[DFT-PBEsol] Co3Cu3Sn2 in Amm2, -4.5% biaxial strain in the (001) plane, other dimensions held: mean nearest-neighbour distance = 2.460 Å, distance from tin to the closest atom in its first coordination shell = 2.533 Å, distance from tin to the furthest atom in its first coordination sphere = 2.659 Å
[DFT-PBEsol] CoPd in Pm-3m, No. 221, constrained to the CoFe lattice: mean nearest-neighbour distance = 2.425 Å, mean distance d_avg of the 8 nearest atoms from the Pd site = 2.425 Å
[DFT-PBEsol] InGaS2, sheet: mean nearest-neighbour distance = 2.427 Å, thickness between the outermost atoms = 4.919 Å, cell parameter a = 3.694 Å, mean distance d_avg of the 3 nearest atoms from the S site = 2.427 Å
[DFT-PBEsol] ordered W0.25Mo0.75 in Cmmm, No. 65, -4.5% axial strain along [010] at fixed cross-section: mean nearest-neighbour distance = 2.637 Å, distance from tungsten to the closest atom in its first coordination shell = 2.637 Å, distance from tungsten to the furthest atom in its first coordination sphere = 2.725 Å
[DFT-PBE] HfMoSe4, sheet, on the lattice of VMoSe4: mean nearest-neighbour distance = 2.568 Å, thickness between the outermost atoms = 3.608 Å, mean distance d_avg of the 6 nearest atoms from the Hf site = 2.636 Å
[DFT-PBE] ordered ZnGe0.5Si0.5N2 in Pc, No. 7, -1.5% axial strain along [001] at fixed cross-section: mean nearest-neighbour distance = 1.837 Å, distance from nitrogen to the closest atom in its first coordination shell = 1.746 Å, distance from nitrogen to the furthest atom in its first coordination sphere = 2.066 Å
[DFT-PBEsol] ordered NbAs0.5P0.5 in Cm, No. 8, +2% axial strain along [001] at fixed cross-section: mean nearest-neighbour distance = 2.554 Å, distance from arsenic to the closest atom in its first coordination shell = 2.601 Å, distance from arsenic to the furthest atom in its first coordination sphere = 2.639 Å
[DFT-PBE] AgScPBr in R3m, on the lattice of KScPBr: mean nearest-neighbour distance = 2.618 Å, mean distance d_avg of the 6 nearest atoms from the Ag site = 2.789 Å
[PBE+D3(BJ)] HfZr2S5Se in P3m1, No. 156, sheared by +4.5% between the [1-100] and [11-20] axes: mean nearest-neighbour distance = 2.547 Å, distance from hafnium to the closest atom in its first coordination shell = 2.526 Å, distance from hafnium to the furthest atom in its first coordination sphere = 2.566 Å
[DFT-PBEsol] ordered Ge1.5Si1.5N4 in C2, No. 5, +4.5% biaxial (100) strain at constant perpendicular cell length: mean nearest-neighbour distance = 1.811 Å, distance from germanium to the closest atom in its first coordination shell = 1.886 Å, distance from germanium to the furthest atom in its first coordination sphere = 1.922 Å
[DFT-PBE] ordered Hf0.5Ti0.5O2 in Pc, No. 7, +1% axial strain along [100] at fixed cross-section: mean nearest-neighbour distance = 1.930 Å, distance from oxygen to the closest atom in its first coordination shell = 1.847 Å, distance from oxygen to the furthest atom in its first coordination sphere = 2.188 Å
[DFT-PBE] dhcp Al, +3% biaxial (0001) strain at constant perpendicular cell length: mean nearest-neighbour distance = 2.895 Å, distance from aluminum to the closest atom in its first coordination shell = 2.895 Å, distance from aluminum to the furthest atom in its first coordination sphere = 2.939 Å